First-principles data

r²SCAN predicts that rhombohedral PtTi3Te6 in #148 has a reflectance (450 nm) of 41 %, a reflectance (550 nm) of 43 %, a reflectance (633 nm) of 43 % and a reflectance (650 nm) of 43 %. HSE gives monoclinic Li2Hg2TeO6 in #12 a calculated least direct gap of 3.72 eV, a calculated band gap with spin-orbit coupling of 3.31 eV and a calculated least direct gap with spin-orbit coupling of 3.74 eV. r²SCAN gives orthorhombic Cs3TiF8 in #63 an energy of formation of -3.1 eV/atom. r2SCAN+rVV10 predicts that monoclinic C6H10O5 in #5 has an energy above hull of 200 meV/atom, a cohesive energy of 4.56 eV/atom and a density of 1.63 g/cm³. r²SCAN predicts that tetragonal Fe2RhAu in #139 has an absorption of a small sphere in water (400 to 700 nm) of 13 μm²/μm³ and an absorption of a small sphere in water (700 to 1350 nm) of 5.1 μm²/μm³. r²SCAN predicts that orthorhombic Fe2CoAl in #47 has an absorption of a small sphere in water (400 to 700 nm) of 16 μm²/μm³ and an absorption of a small sphere in water (700 to 1350 nm) of 5.6 μm²/μm³. r2SCAN+U predicts that triclinic U2I6Br in #1 has a magnetisation of 0.12 T. r2SCAN + SOC predicts that Na6O(PO4)Cl in F-43m has a valence spin splitting of 0.00 meV and a conduction spin splitting of 0.00 meV. r²SCAN gives SrPt3O4 in Pm-3n a wavelength (dip in reflectance) of 490 nm and a reflectance (dip in reflectance) of 27 %. r²SCAN gives Y2Cu5Zn5 in Pmmm a mean Bader basin volume (Y) of 15.8 Å³, a mean Bader basin volume (Cu) of 15.0 Å³ and a mean Bader basin volume (Zn) of 15.7 Å³. r²SCAN predicts that tetragonal KCa2Fe4As4F2 in #139 has a mean Bader basin volume (K) of 20.9 Å³, a mean Bader basin volume (Ca) of 12.4 Å³, a mean Bader basin volume (Fe) of 13.1 Å³, a mean Bader basin volume (As) of 28.6 Å³ and a mean Bader basin volume (F) of 13.2 Å³. r²SCAN predicts that Ti4IrPd in P4/mmm has an interband ε2 (0.5 eV) of 44, an interband ε2 (0.75 eV) of 57, an interband ε2 (1 eV) of 41, an interband ε2 (1.25 eV) of 32, an interband ε2 (1.5 eV) of 34 and an interband ε2 (2 eV) of 30. r²SCAN gives rhombohedral Mg7Pd in #166 a colour CIELAB (L*) of 93, a colour CIELAB (a*) of -1, a colour CIELAB (b*) of 0.00 and a colour CIELAB (C*) of 1. r²SCAN predicts that monoclinic SrZnAl in #12 has a permittivity at 633 nm (ε1) of -1.1 and a permittivity at 633 nm (ε2) of 26. r²SCAN gives tetragonal Li2CdSiS4 in #82 a distance to the next valence band of 0.01 eV. r²SCAN predicts that monoclinic Ac2Fe2Ge2N in #12 has an energy of formation of -0.7 eV/atom.